First-principles data

[r2SCAN] La3Ag3Al8 (Immm, orthorhombic): ρλ along the worst axis = 53.1 ×10⁻¹⁶ Ω m²
[r2SCAN] Ti2RuGa3 (P63/mmc, hexagonal): minimum Ga–Ga interatomic distance = 2.48 Å, shortest Ru–Ga bond length = 2.53 Å, shortest Ti–Ga bond length = 2.86 Å
[r²SCAN+rVV10] LaYBiAs (R3m, rhombohedral): La 5d projected DOS at the Fermi level (states/eV per La atom) = 0.13, La 4f projected DOS at the Fermi level (states/eV per La atom) = 0.028, Y 4d projected DOS at the Fermi level (states/eV per Y atom) = 0.11, Bi 6s projected DOS at the Fermi level (states/eV per Bi atom) = 0.00, Bi 6p projected DOS at the Fermi level (states/eV per Bi atom) = 0.12, As 4s projected DOS at the Fermi level (states/eV per As atom) = 0.00
[r²SCAN+rVV10] C18H48Ge4Si (R3): ⟨V_Bader⟩(Ge) = 17.1 Å^3, ⟨V_Bader⟩(Si) = 7.4 Å^3, ⟨V_Bader⟩(C) = 11.4 Å^3, ⟨V_Bader⟩(H) = 7.2 Å^3